Simulation summary

[PET-OMat-S (machine-learned potential)] InAl6P5As2 [Imm2], neutral P-on-As antisite (next to 2 Al and 2 In), 28-atom cell, from the pure elements: E_form = -0.24 eV
[PET-OMat-S (machine-learned potential)] TiSnS3Se [P3m1], neutral S interstitial, 24-atom cell, from the pure elements (remark: doubtful: it includes the strain energy of another functional's geometry): E_form = 1.85 eV
[PET-OMat-S (machine-learned potential)] ZrTiS4 [P-3m1], neutral Ti vacancy, 24-atom cell, from the pure elements (remark: doubtful: it includes the strain energy of another functional's geometry): E_form = 7.36 eV
[PBEsol] magnesium metagermanate [C2/m], neutral O vacancy (next to 1 Ge and 2 Mg), 30-atom cell, from the pure elements: E_form = 3.86 eV
[LDA] KNbO3 [Amm2], neutral Li interstitial, 30-atom cell, from the pure elements (remark: doubtful: it includes the strain energy of another functional's geometry): E_form = -0.94 eV
[r2SCAN] MgZn4O5 [Cm], neutral O vacancy (site 1 of 5), 30-atom cell, from the pure elements: E_form = 4.17 eV
[MACE-MPA-0 (machine-learned potential)] 4H-zinc sulphide, neutral Zn vacancy (site 1 of 2), under -1.5% of biaxial strain in the (0001) plane, 32-atom cell, Zn-rich: E_form = 3.44 eV
[r2SCAN] InGa2N3 [Cm], neutral Ga vacancy (site 1 of 4), 24-atom cell, from the pure elements (remark: doubtful: it includes the strain energy of another functional's geometry): E_form = 7.47 eV